{"compound": "BiNbTi5Zr", "space_group": "Amm2, #38", "method": "PBEsol", "N(E) within ~0.4 eV of E_F [states/eV per atom]": 1.222, "G_VRH [GPa]": 39.61, "Young's modulus E in the Hill approximation [GPa]": 106.4, "Γ-point frequency of the computational cell's topmost phonon branch [cm^-1]": 255.2, "Poisson's ratio from the Hill-averaged bulk and shear moduli": 0.343, "polycrystalline P-wave velocity [km s⁻¹]": 4.792}
{"compound": "Au2InZr3", "space_group": "P4/mmm, #123", "method": "PBEsol", "N(E) within ~0.4 eV of E_F [states/eV per atom]": 0.884}
{"compound": "Al4Rh3Ru", "space_group": "Pmmm, #47", "method": "r²SCAN+D3(BJ)", "N(E) within ~0.4 eV of E_F [states/eV per atom]": 0.175}
{"compound": "Al3Ba2", "space_group": "P-1, #2", "system": "Zn atom occupying an Al lattice site (site 1 of 2), substitution level 1/18", "method": "r²SCAN+SOC", "N(E) within ~0.4 eV of E_F [states/eV per atom]": 0.558}
{"compound": "AgAlMo3Nb3", "space_group": "R3, #146", "system": "Re atom occupying a Mo lattice site, doped with 16.7% rhenium", "method": "r2SCAN", "N(E) within ~0.4 eV of E_F [states/eV per atom]": 0.912}
{"compound": "Pt4S4Se3Te", "space_group": "Pm, #6", "system": "Cl atom occupying a S lattice site (site 3 of 4), substitution level 1/8", "method": "rVV10", "N(E) within ~0.4 eV of E_F [states/eV per atom]": 0.306}
{"compound": "Mo2ReSe8Ta", "space_group": "Pmm2, #25", "method": "r²SCAN+D3(BJ)", "remark": "doubtful: the cells may be in different spin or electronic states, so their differences needn't come from the stated change", "N(E) within ~0.4 eV of E_F [states/eV per atom]": 0.397, "G_VRH [GPa]": 35.08, "Young's modulus E in the Hill approximation [GPa]": 85.48}
{"compound": "Al4MoNi2Ti", "space_group": "Pmm2, #25", "system": "Nb atom occupying a Mo lattice site, substitution level 1/4", "method": "PBEsol", "N(E) within ~0.4 eV of E_F [states/eV per atom]": 0.689}